Relaxed structures from a DFT study of these cases:
- In on Si's site with added H near the interface of Si3N4 on Si(001)
- In on Si's site near the interface of Si3N4 on Si(001)

They can include metastable forms and reference structures, such as a clean host or a free molecule. Learned potentials proposed many of the starting structures, and made any amorphous part.

A periodic cell (H19InN72Si162, charge -2), relaxed in r2SCAN:
254
Lattice="11.5491 0 0 0 11.5491 0 0.5542 0.4135 28.1478" pbc="T T T"
N 6.863 3.529 0.023
Si 6.566 8.949 0.046
N 11.4 5.027 0.087
N 6.56 10.637 0.119
H 0.126 5.979 0.297
N 4.042 3.926 0.464
N 4.163 0.226 0.569
Si 9.717 0.459 0.798
Si 9.924 4.556 0.98
Si 9.721 8.467 0.972
Si 2.483 3.457 1.147
Si 5.645 3.794 1.214
Si 2.555 11.518 1.237
Si 2.821 7.723 1.32
Si 5.65 11.415 1.412
Si 5.215 7.83 1.542
Si 9.97 2.368 2.22
Si 2.131 5.661 2.337
Si 9.772 6.388 2.372
Si 5.888 5.803 2.503
Si 9.637 10.207 2.473
Si 5.997 1.915 2.579
Si 2.172 9.636 2.568
Si 2.271 1.802 2.705
Si 5.718 9.677 2.923
Si 8.039 2.16 3.726
Si 0.191 6.049 3.692
Si 0.205 2.146 3.789
Si 7.875 6.043 3.764
Si 0.106 9.885 3.752
Si 3.97 5.767 3.884
Si 7.83 9.85 3.936
Si 4.149 1.927 4.058
Si 3.845 9.731 4.218
Si 0.189 4.107 5.11
Si 7.937 4.077 5.118
Si 0.178 7.926 5.118
Si 0.17 0.216 5.188
Si 7.902 0.262 5.218
Si 7.856 7.887 5.216
Si 4.051 3.926 5.304
Si 3.953 7.696 5.314
Si 4.01 0.117 5.495
Si 9.836 4.058 6.519
Si 9.816 7.846 6.51
Si 9.816 0.175 6.593
Si 2.067 4.029 6.569
Si 6.028 4.03 6.561
Si 2.02 7.84 6.604
Si 5.942 7.836 6.583
Si 2.013 0.196 6.687
Si 6.025 0.175 6.678
Si 9.836 2.146 7.917
Si 9.839 5.964 7.918
Si 9.808 9.74 7.908
Si 2.031 2.144 7.985
Si 5.997 2.134 7.969
Si 2.045 5.935 7.959
Si 5.986 5.941 7.951
Si 5.972 9.744 7.97
Si 2.066 9.757 7.97
Si 4.019 2.142 9.259
Si 7.932 2.15 9.308
Si 4.017 5.962 9.254
Si 7.919 5.952 9.29
Si 7.904 9.711 9.309
Si 11.696 9.718 9.323
Si 4.017 9.763 9.307
Si 11.694 2.184 9.374
Si 11.71 5.899 9.352
Si 4.016 0.182 10.583
Si 4.05 4.064 10.608
Si 7.916 11.7 10.556
Si 11.69 11.701 10.572
Si 7.935 4.082 10.696
Si 4.007 7.833 10.706
Si 7.871 7.81 10.739
Si 11.727 7.805 10.74
Si 0.306 4.075 10.809
Si 5.989 0.194 11.863
Si 2.056 11.722 11.898
Si 5.959 4.101 11.98
Si 9.8 11.671 11.958
Si 9.859 4.065 12.058
Si 2.105 7.839 12.142
Si 5.913 7.817 12.113
Si 9.798 7.777 12.109
Si 2.394 4.09 12.267
H 3.775 4.107 13.147
Si 5.988 2.114 13.169
Si 2.013 2.03 13.263
Si 9.795 2.064 13.264
Si 2.081 9.87 13.329
Si 5.968 9.876 13.272
Si 9.795 9.757 13.354
Si 5.843 5.885 13.56
Si 9.793 5.899 13.584
Si 2.121 5.982 13.661
Si 7.854 2.015 14.494
Si 11.692 2.014 14.575
Si 4.048 10.056 14.593
Si 7.856 9.742 14.675
Si 11.711 9.786 14.718
In 4.034 2.251 14.753
Si 7.792 5.836 14.9
Si 11.732 5.939 15.003
Si 4.016 5.967 15.183
Si 7.828 11.729 15.918
Si 4.134 8.26 15.991
Si 11.656 11.733 16.03
Si 7.842 3.729 16.064
Si 11.73 3.784 16.091
Si 7.76 7.856 16.139
Si 4.039 11.742 16.233
Si 11.832 7.987 16.261
Si 3.987 3.914 16.677
H 9.577 9.793 17.172
Si 9.675 0.676 17.273
Si 9.792 3.156 17.267
Si 9.725 8.302 17.309
Si 2.362 8.698 17.414
Si 6.034 11.668 17.43
Si 2.013 11.776 17.422
Si 5.924 8.545 17.491
Si 6.138 3.241 17.648
Si 1.834 3.334 17.742
N 6.167 10.115 18.251
N 2.078 10.239 18.307
N 1.641 1.647 18.499
N 6.279 1.555 18.469
N 2.771 7.455 18.583
H 6.348 6.612 18.75
N 5.668 7.369 18.759
N 9.809 3.998 18.877
H 11.579 7.188 18.93
H 6.951 10.066 18.914
N 6.664 4.348 18.964
N 1.334 4.544 18.963
Si 4.185 6.852 19.424
Si 9.914 11.159 19.395
N 4.026 5.124 19.486
N 11.111 9.889 19.475
Si 1.352 7.343 19.563
Si 9.808 8.711 19.616
Si 8.235 4.068 19.672
Si 11.333 4.252 19.76
Si 1.22 10.148 19.82
Si 0.782 1.372 20.043
N 8.735 10.079 20.135
N 10.665 0.873 20.223
Si 6.42 1.693 20.211
Si 5.387 4.318 20.2
Si 2.471 4.907 20.278
H 10.047 1.667 20.354
N 7.834 2.617 20.623
N 1.61 8.738 20.594
N 5.118 2.721 20.716
N 0.501 2.925 20.663
N 1.748 6.343 20.845
N 1.574 11.54 20.834
H 3.997 10.245 20.879
N 9.296 7.762 21.004
H 6.143 8.689 21.019
N 8.399 5.046 21.096
N 4.163 7.194 21.208
N 10.956 5.069 21.28
N 5.995 0.568 21.51
Si 2.582 7.732 21.547
H 6.52 5.812 21.624
Si 8.35 9.218 21.605
N 5.792 5.111 21.691
Si 9.598 6.148 21.686
N 3.089 4.382 21.831
N 6.622 9.216 21.75
N 3.989 10.4 21.889
Si 11.252 3.487 22.045
Si 8.304 3.586 21.995
Si 4.892 1.802 22.156
Si 4.288 5.714 22.216
Si 2.652 11.479 22.231
Si 5.703 10.578 22.287
N 3.178 1.578 22.372
N 9.79 2.778 22.392
H 11.601 8.728 22.449
Si 2.508 3.11 22.839
H 11.031 11.571 22.8
N 11.316 7.976 23.066
N 2.42 8.078 23.137
N 0.824 3.041 23.222
N 8.966 9.538 23.241
N 9.293 6.416 23.426
N 7.994 3.804 23.714
N 5.447 2.036 23.82
Si 9.822 8.084 23.831
N 2.106 10.84 23.817
N 10.897 11.523 23.81
N 8.227 0.942 23.86
Si 9.11 2.413 23.907
N 4.219 5.948 23.927
Si 1.11 7.434 23.947
N 6.055 10.824 24.003
N 1.358 5.79 24.105
H 4.443 7.925 24.241
Si 9.233 11.078 24.178
Si 2.676 9.25 24.329
Si 6.592 0.882 24.442
N 3.082 3.527 24.384
H 0.594 5.273 24.528
Si 8.395 5.322 24.479
N 4.31 8.82 24.703
Si 11.987 2.74 24.842
Si 2.828 5.202 24.75
Si 0.803 11.537 24.775
N 7.045 6.295 24.89
Si 5.497 5.637 25.022
N 10.28 2.504 25.078
Si 4.47 2.795 25.069
N 1.414 8.434 25.344
Si 5.567 9.77 25.286
N 1.297 1.483 25.535
N 10.103 8.393 25.559
N 5.243 4.136 25.795
N 11.949 4.079 25.907
N 8.815 10.834 25.856
N 9.119 4.882 26.012
N 11.887 10.715 26.148
N 6.583 1.008 26.187
N 3.93 1.726 26.312
Si 10.309 3.718 26.254
N 6.99 8.836 26.279
Si 11.667 9.037 26.268
Si 6.773 7.073 26.446
Si 8.824 9.222 26.354
N 2.818 5.336 26.492
N 4.758 10.578 26.522
N 5.198 6.515 26.576
Si 2.312 1.713 26.939
Si 5.044 0.633 27
H 4.055 10.032 27.002
Si 8.008 11.936 27.03
Si 4.446 5.059 27.075
Si 1.42 4.571 27.162
H 10.263 3.253 27.636
Si 8.589 5.081 27.682
N 7.8 6.582 27.687
Si 12.002 11.078 27.827
N 9.041 1.328 27.895
N 2.062 3.176 27.936
H 2.997 8.321 28.036
N 11.609 9.248 28.031
N 2.045 11.879 27.991
H 7.758 2.975 28.117
H 8.389 7.311 28.077
N 8.847 8.999 28.063

A periodic cell (H19InN72Si162, charge -2), relaxed in r2SCAN:
254
Lattice="11.5491 0 0 0 11.5491 0 0.5542 0.4135 28.1478" pbc="T T T"
N 6.863 3.53 0.024
Si 6.565 8.951 0.045
N 11.398 5.029 0.09
N 6.56 10.639 0.12
H 0.122 5.982 0.296
N 4.042 3.928 0.464
N 4.16 0.228 0.57
Si 9.713 0.46 0.801
Si 9.921 4.559 0.98
Si 9.719 8.469 0.973
Si 2.483 3.459 1.146
Si 5.644 3.795 1.213
Si 2.552 11.52 1.236
Si 2.816 7.725 1.317
Si 5.648 11.416 1.412
Si 5.21 7.831 1.539
Si 9.965 2.371 2.22
Si 2.129 5.662 2.336
Si 9.768 6.39 2.373
Si 5.884 5.805 2.502
Si 9.628 10.207 2.479
Si 5.993 1.917 2.578
Si 2.168 9.637 2.567
Si 2.268 1.804 2.704
Si 5.713 9.677 2.922
Si 8.034 2.161 3.728
Si 0.189 6.051 3.69
Si 0.201 2.149 3.785
Si 7.869 6.046 3.765
Si 0.103 9.886 3.752
Si 3.967 5.768 3.883
Si 7.819 9.85 3.946
Si 4.146 1.928 4.057
Si 3.84 9.732 4.217
Si 0.185 4.109 5.107
Si 7.927 4.079 5.117
Si 0.176 7.925 5.117
Si 0.166 0.221 5.182
Si 7.89 0.267 5.226
Si 7.844 7.884 5.226
Si 4.047 3.926 5.302
Si 3.95 7.697 5.312
Si 4.005 0.118 5.494
Si 9.829 4.06 6.512
Si 9.814 7.854 6.506
Si 9.813 0.171 6.588
Si 2.062 4.031 6.566
Si 6.019 4.031 6.565
Si 2.019 7.843 6.602
Si 5.928 7.833 6.596
Si 2.007 0.197 6.68
Si 6.012 0.179 6.689
Si 9.818 2.144 7.902
Si 9.811 5.969 7.908
Si 9.806 9.743 7.911
Si 2.036 2.145 7.981
Si 5.978 2.142 7.982
Si 2.056 5.937 7.959
Si 5.967 5.932 7.965
Si 5.972 9.745 7.977
Si 2.068 9.761 7.964
Si 4.003 2.145 9.293
Si 7.923 2.141 9.306
Si 11.684 2.154 9.346
Si 4.006 5.965 9.294
Si 7.902 5.975 9.296
Si 11.696 5.951 9.316
Si 7.908 9.698 9.314
Si 11.702 9.727 9.319
Si 4.012 9.753 9.305
Si 4.022 0.168 10.585
Si 7.919 11.69 10.552
Si 11.697 11.698 10.586
Si 3.998 4.064 10.668
Si 7.905 4.085 10.668
Si 11.705 4.089 10.718
Si 4.054 7.843 10.727
Si 11.731 7.823 10.746
Si 7.83 7.816 10.766
Si 2.073 0.18 11.906
Si 5.995 11.7 11.863
Si 5.954 4.048 11.963
Si 9.8 11.673 11.959
Si 2.089 4.097 12.07
Si 9.796 4.074 12.088
Si 2.132 7.828 12.126
Si 9.79 7.791 12.094
Si 5.907 7.696 12.194
Si 2.027 2.088 13.233
Si 5.984 2.067 13.152
Si 5.969 9.819 13.241
Si 9.795 2.059 13.276
Si 2.086 9.861 13.329
Si 9.796 9.761 13.355
Si 2.159 5.932 13.624
Si 9.817 5.933 13.588
Si 5.875 5.538 13.816
Si 7.846 2.029 14.499
Si 11.708 2.024 14.572
Si 4.063 10.053 14.575
In 4.032 2.271 14.745
H 5.879 4.185 14.657
Si 7.849 9.756 14.664
Si 11.716 9.784 14.712
Si 7.877 5.865 14.959
Si 11.77 5.916 14.983
Si 3.982 5.958 15.227
Si 7.836 11.737 15.916
Si 4.12 8.261 15.978
Si 11.666 11.733 16.019
Si 7.856 3.742 16.072
Si 11.731 3.779 16.102
Si 7.785 7.892 16.144
Si 11.852 7.976 16.245
Si 4.028 11.756 16.207
Si 3.962 3.909 16.694
H 9.642 9.808 17.169
Si 9.69 0.672 17.272
Si 9.792 3.144 17.276
Si 9.75 8.314 17.305
Si 2.366 8.702 17.414
Si 6.031 11.681 17.415
Si 2.012 11.779 17.423
Si 5.92 8.543 17.476
Si 6.143 3.248 17.643
Si 1.832 3.329 17.755
N 6.141 10.122 18.231
N 2.081 10.244 18.306
N 1.632 1.642 18.505
N 6.275 1.556 18.468
N 2.775 7.459 18.585
H 6.352 6.619 18.746
N 5.669 7.374 18.753
N 9.813 3.994 18.886
H 11.584 7.197 18.933
H 6.92 10.075 18.899
N 6.663 4.351 18.966
N 1.332 4.544 18.971
Si 4.189 6.855 19.423
Si 9.92 11.159 19.396
N 4.027 5.128 19.486
N 11.119 9.891 19.487
Si 1.358 7.349 19.566
Si 9.818 8.711 19.615
Si 8.236 4.068 19.672
Si 11.332 4.251 19.767
Si 1.228 10.152 19.823
Si 0.778 1.37 20.05
N 8.737 10.076 20.127
N 10.661 0.87 20.237
Si 6.418 1.694 20.208
Si 5.387 4.318 20.199
Si 2.471 4.911 20.28
H 10.044 1.664 20.363
N 7.83 2.619 20.624
N 1.621 8.743 20.596
N 5.115 2.721 20.715
N 0.501 2.924 20.669
N 1.751 6.347 20.848
N 1.577 11.542 20.839
H 3.996 10.245 20.883
N 9.299 7.762 21.002
H 6.142 8.691 21.021
N 8.399 5.048 21.098
N 4.169 7.195 21.21
N 10.957 5.071 21.286
N 5.995 0.57 21.511
Si 2.588 7.735 21.55
H 6.521 5.808 21.625
Si 8.351 9.219 21.599
N 5.792 5.109 21.692
Si 9.598 6.149 21.687
N 6.624 9.22 21.748
N 3.089 4.384 21.833
N 3.99 10.401 21.893
Si 11.251 3.488 22.049
Si 8.302 3.587 21.996
Si 4.893 1.804 22.156
Si 4.29 5.714 22.217
Si 2.653 11.481 22.234
Si 5.704 10.58 22.287
N 3.179 1.58 22.376
N 9.788 2.779 22.394
H 11.603 8.733 22.45
Si 2.507 3.112 22.841
H 11.029 11.578 22.801
N 11.317 7.981 23.067
N 2.422 8.079 23.14
N 0.823 3.043 23.226
N 8.966 9.541 23.238
N 9.292 6.42 23.426
N 7.994 3.808 23.716
N 5.447 2.039 23.821
Si 9.822 8.088 23.83
N 2.107 10.842 23.821
N 10.897 11.525 23.812
N 8.227 0.945 23.863
Si 9.108 2.417 23.909
N 4.219 5.95 23.928
Si 1.111 7.436 23.947
N 6.055 10.826 24.004
N 1.357 5.793 24.107
H 4.442 7.926 24.245
Si 9.233 11.08 24.177
Si 2.676 9.252 24.331
Si 6.591 0.885 24.442
N 3.081 3.53 24.386
H 0.592 5.275 24.526
Si 8.395 5.326 24.479
N 4.31 8.822 24.706
Si 11.985 2.742 24.844
Si 2.827 5.205 24.751
Si 0.802 11.539 24.776
N 7.044 6.298 24.891
Si 5.496 5.639 25.022
N 10.278 2.507 25.081
Si 4.469 2.797 25.07
N 1.413 8.435 25.346
Si 5.567 9.772 25.287
N 1.295 1.485 25.538
N 10.102 8.396 25.559
N 5.243 4.138 25.796
N 11.948 4.081 25.909
N 8.814 10.836 25.856
N 9.118 4.886 26.014
N 11.885 10.717 26.15
N 6.582 1.01 26.188
N 3.929 1.729 26.313
Si 10.307 3.722 26.255
N 6.989 8.839 26.281
Si 11.666 9.038 26.269
Si 6.772 7.075 26.446
Si 8.824 9.224 26.355
N 2.817 5.339 26.494
N 4.758 10.58 26.524
N 5.197 6.518 26.577
Si 2.31 1.716 26.939
Si 5.043 0.635 27
H 4.052 10.036 27.001
Si 8.007 11.938 27.03
Si 4.445 5.061 27.075
Si 1.419 4.574 27.163
H 10.262 3.258 27.639
Si 8.588 5.084 27.681
N 7.797 6.584 27.689
Si 11.999 11.08 27.828
N 9.038 1.329 27.897
N 2.061 3.179 27.937
H 2.993 8.324 28.033
N 11.607 9.251 28.034
N 2.043 11.881 27.992
H 7.759 2.977 28.118
H 8.387 7.313 28.079
N 8.846 9.001 28.064

A periodic cell (H19InN72Si162, charge -1, net moment 1 μB), relaxed in r2SCAN:
254
Lattice="11.5491 0 0 0 11.5491 0 0.5542 0.4135 28.1478" pbc="T T T"
N 6.865 3.536 0.018
Si 6.573 8.957 0.05
N 11.404 5.033 0.082
N 6.565 10.645 0.117
H 0.131 5.985 0.292
N 4.046 3.931 0.459
N 4.167 0.231 0.566
Si 9.721 0.466 0.798
Si 9.93 4.563 0.981
Si 9.727 8.473 0.975
Si 2.487 3.464 1.145
Si 5.649 3.8 1.211
Si 2.559 11.524 1.235
Si 2.823 7.731 1.312
Si 5.654 11.422 1.411
Si 5.215 7.835 1.536
Si 9.976 2.377 2.217
Si 2.136 5.669 2.329
Si 9.777 6.398 2.369
Si 5.892 5.809 2.496
Si 9.639 10.216 2.476
Si 6 1.923 2.574
Si 2.173 9.641 2.563
Si 2.273 1.809 2.7
Si 5.722 9.681 2.918
Si 8.043 2.169 3.717
Si 0.197 6.057 3.684
Si 0.209 2.153 3.784
Si 7.877 6.051 3.754
Si 0.112 9.893 3.751
Si 3.973 5.775 3.874
Si 7.829 9.856 3.937
Si 4.151 1.937 4.048
Si 3.846 9.736 4.209
Si 0.196 4.116 5.1
Si 7.937 4.086 5.108
Si 0.189 7.931 5.114
Si 0.175 0.227 5.187
Si 7.9 0.275 5.215
Si 7.853 7.889 5.215
Si 4.054 3.934 5.295
Si 3.956 7.701 5.305
Si 4.012 0.124 5.482
Si 9.841 4.067 6.501
Si 9.821 7.857 6.495
Si 9.816 0.182 6.586
Si 2.072 4.035 6.559
Si 6.029 4.04 6.553
Si 2.03 7.845 6.6
Si 5.936 7.84 6.582
Si 2.022 0.201 6.681
Si 6.018 0.19 6.674
Si 9.826 2.159 7.894
Si 5.977 5.941 7.949
Si 9.828 5.974 7.896
Si 9.812 9.746 7.893
Si 2.052 2.154 7.975
Si 5.988 2.153 7.967
Si 2.067 5.938 7.953
Si 2.076 9.763 7.961
Si 5.977 9.755 7.956
Si 4.021 2.157 9.285
Si 7.927 2.161 9.296
Si 11.696 2.156 9.334
Si 4.02 5.961 9.284
Si 7.915 5.978 9.276
Si 11.71 5.954 9.31
Si 7.909 9.715 9.291
Si 11.701 9.72 9.303
Si 4.026 9.769 9.296
Si 7.937 0.155 10.53
Si 4.028 0.184 10.579
Si 11.691 11.692 10.559
Si 4.013 4.072 10.675
Si 7.916 4.104 10.669
Si 11.718 4.091 10.71
Si 4.022 7.848 10.705
Si 7.878 7.825 10.737
Si 11.736 7.825 10.742
Si 6.015 0.186 11.835
Si 2.061 11.718 11.876
Si 9.807 11.669 11.947
Si 5.964 4.139 11.989
Si 2.103 4.118 12.062
Si 9.812 4.075 12.076
Si 2.128 7.841 12.131
Si 5.922 7.835 12.113
Si 9.805 7.785 12.1
Si 6.11 2.129 13.112
Si 1.984 2.09 13.183
Si 9.828 2.059 13.256
Si 9.807 9.76 13.345
Si 2.086 9.876 13.333
Si 5.988 9.89 13.276
Si 2.159 5.943 13.626
Si 5.882 5.916 13.583
Si 9.814 5.917 13.585
In 4.082 1.901 14.519
Si 7.907 2.01 14.516
Si 11.716 2.018 14.581
Si 4.06 10.074 14.592
Si 7.876 9.736 14.675
Si 11.718 9.784 14.715
Si 7.825 5.843 14.92
Si 11.768 5.928 14.994
Si 4.034 6.04 15.196
H 3.865 3.495 15.495
Si 7.856 11.716 15.922
Si 4.144 8.3 16.006
Si 11.661 11.728 16.022
Si 7.867 3.734 16.066
Si 11.731 3.784 16.092
Si 7.784 7.862 16.148
Si 11.851 7.983 16.251
Si 4.038 11.739 16.307
Si 3.99 4.09 16.912
H 9.612 9.793 17.168
Si 9.693 0.675 17.288
Si 9.802 3.147 17.284
Si 9.749 8.301 17.313
Si 2.356 8.702 17.416
Si 6.078 11.667 17.442
Si 1.987 11.777 17.441
Si 5.949 8.54 17.496
Si 6.189 3.21 17.658
Si 1.792 3.314 17.764
N 6.181 10.113 18.254
N 2.076 10.241 18.312
N 6.321 1.546 18.478
N 1.618 1.641 18.516
N 2.775 7.447 18.568
N 5.67 7.358 18.747
H 6.373 6.624 18.782
N 9.812 3.995 18.882
H 11.589 7.185 18.918
H 6.953 10.063 18.933
N 6.674 4.334 18.959
N 1.322 4.537 18.963
N 4.025 5.095 19.421
Si 4.187 6.844 19.413
Si 9.919 11.156 19.414
N 11.116 9.887 19.486
Si 1.358 7.339 19.558
Si 9.813 8.709 19.622
Si 8.242 4.066 19.686
Si 11.327 4.251 19.775
Si 1.224 10.145 19.833
Si 0.772 1.366 20.074
N 8.733 10.074 20.13
Si 6.438 1.683 20.229
Si 5.388 4.297 20.19
N 10.658 0.868 20.252
Si 2.468 4.896 20.272
H 10.038 1.655 20.413
N 7.84 2.62 20.636
N 1.625 8.729 20.584
N 5.119 2.703 20.702
N 0.502 2.927 20.672
N 1.754 6.333 20.833
N 1.575 11.535 20.844
H 4.011 10.264 20.873
N 9.296 7.76 21
H 6.144 8.681 21.028
N 8.403 5.05 21.101
N 4.163 7.168 21.189
N 10.959 5.074 21.284
N 6.004 0.56 21.513
Si 2.587 7.724 21.546
H 6.527 5.797 21.597
Si 8.353 9.215 21.611
N 5.79 5.106 21.662
Si 9.602 6.153 21.695
N 3.106 4.374 21.811
N 6.626 9.211 21.752
N 3.997 10.398 21.887
Si 8.31 3.592 22.01
Si 11.258 3.494 22.059
Si 4.897 1.794 22.158
Si 4.297 5.704 22.217
Si 2.661 11.473 22.242
Si 5.709 10.571 22.297
N 3.183 1.575 22.366
N 9.796 2.784 22.398
H 11.608 8.758 22.484
Si 2.517 3.107 22.838
H 11.038 11.572 22.8
N 11.322 7.974 23.059
N 2.43 8.075 23.133
N 0.834 3.045 23.224
N 8.976 9.54 23.238
N 9.302 6.418 23.429
N 7.998 3.808 23.721
N 5.454 2.035 23.814
Si 9.831 8.086 23.838
N 2.114 10.836 23.819
N 10.906 11.524 23.811
N 8.235 0.944 23.857
Si 9.115 2.414 23.916
N 4.232 5.947 23.919
Si 1.117 7.431 23.945
N 6.064 10.823 24.005
N 1.369 5.787 24.093
H 4.455 7.923 24.242
Si 9.242 11.081 24.18
Si 2.685 9.245 24.333
Si 6.6 0.882 24.443
N 3.097 3.531 24.373
H 0.61 5.271 24.528
Si 8.403 5.327 24.488
Si 2.838 5.203 24.748
N 4.32 8.82 24.698
Si 11.994 2.742 24.845
Si 0.811 11.539 24.778
N 7.054 6.302 24.888
Si 5.508 5.64 25.023
N 10.288 2.507 25.082
Si 4.48 2.796 25.068
N 1.419 8.432 25.34
Si 5.576 9.769 25.292
N 1.308 1.485 25.53
N 10.11 8.398 25.56
N 5.251 4.139 25.791
N 11.958 4.086 25.9
N 8.821 10.838 25.854
N 9.128 4.885 26.016
N 11.897 10.716 26.149
N 6.589 1.012 26.184
N 3.937 1.73 26.308
Si 10.319 3.723 26.258
N 6.996 8.842 26.276
Si 11.675 9.038 26.272
Si 6.78 7.08 26.446
Si 8.83 9.227 26.357
N 2.825 5.341 26.486
N 4.76 10.581 26.519
N 5.204 6.519 26.571
Si 2.32 1.717 26.938
Si 5.05 0.636 26.999
H 4.063 10.035 27.007
Si 8.015 11.943 27.03
Si 4.452 5.063 27.073
Si 1.426 4.577 27.159
H 10.284 3.261 27.642
Si 8.594 5.087 27.685
N 7.807 6.589 27.684
Si 12.008 11.082 27.829
N 9.05 1.337 27.889
N 2.069 3.182 27.93
H 2.997 8.333 28.029
N 11.615 9.251 28.033
N 2.051 11.885 27.988
H 7.759 2.982 28.11
H 8.393 7.318 28.08
N 8.853 9.007 28.064
